- Ru(0001) with a quarter monolayer of atomic oxygen adsorbed at hcp hollows in a (2×2) arrangement, C atom (in C3H9Si; bonded to 3 H and Si; one of 3 alike) of the adsorbed product of the step SiMe3(NMe2) → SiMe3* + NMe2*, surface coverage 0.99 nm⁻²: r2SCAN ΔSCF on r2SCAN+rVV10 geometries (remark: not checked against measurements; the product may have lower forms; the hole is probably overscreened in this small cell) C 1s core-level shift vs. C bound to 3 H and Si in gas-phase DMATMS after adding the work function of the adsorbate-free surface -0.36 eV, ΔBE_final(C 1s) (screening term, vs C bonded to 3 H and Si in gas-phase Me3SiNMe2, adsorbate-free surface WF added) -1.61 eV
- a-SiO2 (4.1 Si-CH3/nm²), surface Si atom (bonded to 2 O and C, and to O of the adsorbate; 1.5 Å below the adsorbate-free surface's top heavy atom) beside adsorbed atomic O, surface coverage 0.69 nm⁻²: r2SCAN ΔSCF on r2SCAN+rVV10 geometries (remark: its lab check passed, but had no case like this; one small patch, and a learned potential made the glass; at best metastable, as a reacted form is lower; a bond of the surface opens) Si 2p3/2 XPS binding energy referred to the vacuum level of the surface before adsorption and calibrated to a single measured peak 107.38 eV, Si 2p3/2 CLS relative to the substrate component -0.71 eV, initial-state term of ΔE_B(Si 2p3/2) relative to the substrate line -0.62 eV, final-state term of ΔE_B(Si 2p3/2) relative to the substrate peak -0.09 eV
- tetragonal P42/nmc HfO2 with Gd substituting 12.5% of the cation sites and charge-compensating vacancies on 3.12% of the O sites, epitaxially strained to the (111) plane of the polar phase at +2% biaxial strain, in its own lowest-energy orientation, single Hf28Gd4O62 SQS: r2SCAN+rVV10 (remark: the tetragonal cell is distorted, and is tetragonal only on average) average effective coordination number of Gd 7.8, mean interatomic distance from Gd to its bonded neighbors 2.383 Å, average effective coordination number of Hf 6.5, mean interatomic distance from Hf to its bonded neighbors 2.135 Å, average effective coordination number of O 3.4, mean interatomic distance from O to its bonded neighbors 2.157 Å
- acid–base equilibrium C4H6NO4⁻ ⇌ H⁺ + C4H5NO4²⁻ in aqueous medium, ligand, in any protonation state: L-aspartate: ωB97M-V/SMD//B3LYP-D4 with 12 explicit outer waters (remark: the method's mean absolute error on like measurements is 1.1 log units) pK_a at 25 °C 8.7, ΔG° of reaction at 25 °C 49.6 kJ/mol
- clean C54-TiSi2(001), tetrakis(dimethylamido)hafnium adsorbed on a full inhibitor layer of butanethiol (bound by BuSH → C4H9S* + H*; 5.1 per nm²), 1.57 nm² supercell, gas pressure 10 Pa: transition-state theory on optB88-vdW//r2SCAN+rVV10 (remark: not checked against measurements; the slab has a lower form; with estimated vibrations) log10 of the fractional coverage of physisorbed or chemisorbed intact molecules in equilibrium with the gas at 250 °C, not counting reactions -8.6
- the gas-phase reaction Al(CH3)Br2 → AlBr2 + CH3: RPBE//PBE0-D3(BJ) (remark: not checked against measurements) heat of reaction, ΔH, at 298 K 300.2 kJ/mol
- InGaZnO4 in P2/m, N atom occupying an O lattice site next to an O monovacancy, Ga and Zn ordered in rows, charge +1, on the O site with 2 Ga at 1.88 to 2.15 Å and 2 Zn at 1.97 Å, atom: Ga with 3 O at 1.89 Å and 1 N at 1.90 Å, 1.9 Å from the defect: HSE06 ΔSCF on r2SCAN geometries (remark: such values missed their lab check, which had only other elements) Ga 2p binding energy shift with respect to the pristine bulk 0.41 eV
- cyclo[C(CHC)CHCHCHCH] adsorbed on Mo(110): rev-vdW-DF2 (remark: this method missed its lab check) E_f (vs. CH4(g), H2(g)) 5.25 eV
- a-Ta2O5 with an OH site density of 4.7 sites/nm², reaction aniline → NHPh* + H* (by N-H scission), 1.27 nm² supercell, gas pressure 10 Pa: transition-state theory on rev-vdW-DF2//r2SCAN+rVV10 (remark: this method missed its lab check on sticking probabilities; one patch of a glass that a learned potential made; the product can fall back, so it assumes a further step that takes 1 s; the slab has a lower form; with estimated vibrations) log10(r_net / s⁻¹) per site at 150 °C, competing reactions neglected -10.5, log10(r_net / s⁻¹) per site at 250 °C, competing reactions neglected -10.5, log10(r_net / s⁻¹) per site at 350 °C, competing reactions neglected -11.1, log10(r_net / s⁻¹) per site at 450 °C, competing reactions neglected -11.5
- gas-phase dissociative ionization e⁻ + Hhfac → CF3C(O)CHC(CF2)OH + F⁺ + 2 e⁻, parent molecule: hexafluoroacetylacetone (enol): B2GP-PLYP-D3(BJ)//ωB97X-D3(BJ) (remark: this method's mean absolute error is over its lab check's limit) thermodynamic threshold energy at 0 K 22.18 eV
- HO2⁻-induced Zr–O scission in Zr(OH)3-OZr(OH)3 (a cluster mimicking ZrO2) in aqueous medium via a pathway that preserves the reagent's O–O bond, 1 M etchant, 3 extra explicit solvent waters, competing path to the lowest found, bond from metal to incoming group forms first: r2SCAN-D4/SMD//B3LYP-D4 (remark: this method missed its lab check; the metal has fewer neighbors than in many solids, so may react far more easily than its film; the metal may hold too few waters; ωB97M-V's barriers on metals are below measured ones; forms with a further bridge, which can be much lower, were left out) activation free energy at 25 °C (largest rise from the reactants or any earlier minimum) 45.9 kJ/mol
- gas-phase ion-pair dissociation e⁻ + RuCl2(CO) → RuCl(CO)⁺ + Cl⁻ + e⁻: CCSD(T)//ωB97X-D3(BJ) (remark: not checked against measurements) thermodynamic threshold energy at 0 K 8.43 eV